Simulation summary

Al₄Li₂O₇ in C2/m was studied in r2SCAN meta-GGA, where its shear modulus equals 132.5 GPa and its Young's modulus equals 316 GPa.
Within GGA-PBE, Ni₇Ca₃B₂ in R-3m is found to have a shear modulus of 55 GPa and a Young's modulus of 140 GPa.